free-standing (001) slab of polar orthorhombic (Pca21) HfO₂ with 6 cation layers, polar axis c, 1×2 cell, with 2 × (OH⁻ added on the positive face and H⁺ added on the negative face), doped with 1 Ta for Hf and 1 N for O per 52 Å² cell, dopants in the outermost cation layer at the polarization's positive face | r2SCAN+rVV10 (remark: not checked against measurements; includes a lasting rearrangement of the host) | mean effective coordination number of Ta 5.6 | mean bond length of Ta 1.990 Å | mean Bader charge of Ta 2.90 e | mean number of cations bound to NH2 2 | mean bond length of NH2 2.23 Å | mean Bader charge of NH2 -0.56 e